Computed values

According to rev-vdW-DF2 on r2SCAN+rVV10 geometries, the reaction La-O + H2 → La-H + H-O of one molecule with one La-O bond in a-LaAlO₃ (one representative site: d(La–O) = 2.68 Å, attacked La neighbors 6 O, leaving O neighbors 1 Al + 3 La, ∠La–O–X = 92°, 100°, 141° from this bond) (remark: not checked against measurements; a learned potential made the glass; other bonds change too; the search is unsure in glasses with a metal) has an energy of the molecule beside the bond before it reacts (relative to the free gas and the empty glass) of 0.94 eV.
According to r2SCAN+rVV10, a Br atom (in Br3Ti; bonded to Ti, and to Ir of the surface; one of 2 alike) of reacted TiBr4 (split into Br3Ti (on Ir and O) and Br (on Ir)) on Ir(111) with a quarter monolayer of O adsorbed at fcc hollows in a (2×2) pattern (adsorption density 0.98 nm⁻²) (remark: other products may be lower) has a bond length Br-Ti of 2.77 Å, a bond length Br-Ir (to the surface) of 2.51 Å and a height above the adsorbate-free surface's top heavy atom of 1.3 Å.
According to r2SCAN+rVV10//rev-vdW-DF2, the reaction Ru(Me-amd)2(CO)2* → Ru(Me-amd)2(CO)* + CO* on Ru(10-15) precovered with 1.8 Me-amd per nm² (1.69 nm² cell, Me-amd: N,N'-dimethylacetamidinate) (remark: the same calculation in rev-vdW-DF2 missed its lab check on clean surfaces' barriers) has an activation barrier from the adsorbed reactant of 0.60 eV.
According to r2SCAN+rVV10, the reaction 1/2 O2(g) → O(surface) on niobium (110) surface, bare before adsorption, with 4.3 × 10¹⁴ O atoms/cm² adsorbed (0.92 nm² supercell) (remark: this method missed its lab check) has a mean reaction energy (from zero up to this coverage) of -5.24 eV and a mean reaction energy (from 3.3 per nm² up to this coverage) of -5.19 eV.
At the LC-ωPBE-D3(BJ)/SMD//B3LYP-D4 level, Al-N bond breaking by HF₂⁻(aq) in AlN modeled as an Al(OH)F(H₂O)-NHAl(OH)₂(H₂O) cluster (3 additional explicit H₂O, etchant at 1 mol L⁻¹, path starting with binding of the new group at the metal center) (remark: this method missed its lab check; no saddle was found, so a constrained structure stands in for it; includes the metal's uptake of water; the metal may hold too few waters; forms with a further bridge, which can be much lower, were left out) shows a Gibbs energy of the third transition state relative to the separated reactants (Al-N breaks, 25 °C) of -14.0 kJ/mol.
According to DFT (r2SCAN), F on O's site next to a vacancy of O in α-quartz GeO2 (space group P3121) (charge +1) (remark: such values missed their lab check) has an initial-state O 1s binding-energy shift from the perfect crystal (one atom 4.4 Å from the defect's centre) of 0.51 eV, an initial-state Ge 2p binding-energy shift from the perfect crystal (one atom 4.4 Å from the defect's centre) of 1.13 eV, an initial-state O 1s binding-energy shift from the perfect crystal (one atom 4.5 Å from the defect's centre, the lower in value of 2 sorts there) of 0.41 eV, an initial-state O 1s binding-energy shift from the perfect crystal (one atom 4.5 Å from the defect's centre, the higher in value of 2 sorts there) of 0.52 eV, an initial-state Ge 2p binding-energy shift from the perfect crystal (one atom 4.5 Å from the defect's centre) of 1.06 eV and an initial-state O 1s binding-energy shift from the perfect crystal (one atom 5.2 Å from the defect's centre) of 0.82 eV.
According to DFT (r2SCAN), substitutional Ta on an Al site near the amorphous Al₂O₃/amorphous InGaZnO₄ interface (0.4 Å into the amorphous Al2O3 from interface 2, at a site bonded to 4 O, Fermi level at the VBM of amorphous InGaZnO4, against bcc Ta and fcc Al) (remark: one site in one model; includes a wider rearrangement of the stack; not converged with the cell's size; not checked against measurements) has a formation energy (charge +2) of -2.87 eV.
According to r2SCAN+rVV10 on r2SCAN geometries, an interstitial Sn atom in organosilicate glass (SiCOH) with a single methyl group per Si (lowest-energy site per supercell, averaged over supercells) (remark: not checked against measurements; the glass is a bond-switching model) has a transition level above valence band (+2/+1) of 1.62 eV and a transition level above valence band (+1/0) of 2.41 eV.
According to hybrid DFT (HSE06), Zn(Ga)–Sn(Ga) in beta-gallium sesquioxide (charge +1, spin 1/2, on the Ga site with 4 O at a mean 1.84 Å and the Ga site with 6 O at a mean 2.00 Å, about Cs symmetry, nucleus: O with 3 Ga at 1.84 to 1.92 Å, 2.78 Å from the atom with the most spin, mean of 2 alike) has a principal ¹⁷O hyperfine value (smallest in size) of 1.43 MHz, a principal ¹⁷O hyperfine value (middle in size) of 1.49 MHz, a principal ¹⁷O hyperfine value (largest in size) of -10.5 MHz and a core-polarization part of the isotropic ¹⁷O hyperfine coupling of 3.01 MHz.
According to r2SCAN+rVV10, the band of the wag of CH2 bonded to C and N (mixed with the umbrella of CH3 bonded to C; 2 modes per cell) at the reacting site before the step (O)2Hf(NEtMe)2* + H2O → (O)2Hf(NEtMe)(OH)* + HNEtMe (earlier: Hf(NEtMe)4 binds at O-H and loses NEtMe as HNEtMe, then the grafted group loses NEtMe as HNEtMe to another O-H) on amorphous SiO₂ surface with 4.1 OH groups per nm² (1.5 nm² surface cell) (remark: one small patch, and a learned potential made the glass) has a share of the named motion in the band of 56 %.
According to hybrid DFT (HSE06), the Si(O) defect in cubic scandium sesquioxide has a distance from the Si atom to its nearest neighbour, O (charge 0) of 1.78 Å, a displacement of the Si atom from the lattice site (charge 0) of 1.16 Å, a distance from the Si atom to its nearest neighbour, O (charge -1) of 1.89 Å, a displacement of the Si atom from the lattice site (charge -1) of 1.07 Å, a distance from the Si atom to its nearest neighbour, Sc (charge -2) of 2.36 Å and a displacement of the Si atom from the lattice site (charge -2) of 0.76 Å.
At the CCSD(T)//ωB97X-D3(BJ) level, the gas-phase dissociative ionization e⁻ + AlMe2(Me-amd) → AlMe(Me-amd) + CH3⁺ + 2 e⁻ (Me-amd: N,N'-dimethylacetamidinato) (remark: not checked against measurements) shows a thermochemical threshold energy at 0 K of 13.45 eV.
According to HISS, Pd on Ga's site in CuAu-I ordered InGaAs2 (space group P-4m2) (net spin 0 μB at charge +1 and 1 μB at charge 0) (remark: such values missed their lab check) has a vertical emission energy if radiative (electron capture at charge +1) of 0.84 eV and a vertical photoionization energy (hole release from charge +1) of 0.11 eV.
At the HSE06 ΔSCF on r2SCAN geometries level, an In atom (with a share of the trapped electrons; neighbours O at 2.19, 2.24, 2.27, 2.58 and 2.64 Å; nearest metal In at 3.08 Å; 1.48 Å from the defect) at an O vacancy (charge 0; the missing O was bonded to 3 In and 1 Ga; nearest metals In at 1.5 Å, In at 2.4 Å, Ga at 2.5 Å, In at 2.6 Å and In at 2.8 Å) in amorphous In-Ga-O with In:Ga = 3:1 (remark: not checked against measurements; a learned potential made the glass; it may ionize in a larger cell; includes a lasting rearrangement of the glass) shows a core-level In 3d binding-energy shift (relative to its element's mean in the defect-free film) of -0.74 eV.
According to HSE06-D3//r2SCAN+rVV10, MeOH adsorbed on diamond(111), with one H on each top C atom (coverage 1.14 per nm², intact) (remark: not checked against measurements) has an adsorption energy (negative if bound) of -0.18 eV.
According to r2SCAN with HSE06 band edges, the Arᵢ defect in ordered Ga₀.₁₂₅Al₀.₈₇₅N (space group Cm, monoclinic) (chemically ordered alloy, growth conditions giving the lowest formation energy, Δμ(Ar) = 0 eV with respect to elemental Ar) (remark: a lower state may be missing; the guest may have taken a host atom's site; an unsure finite-size correction; not checked against measurements) has a formation energy with Fermi level at valence band top (charge +3) of 6.46 eV.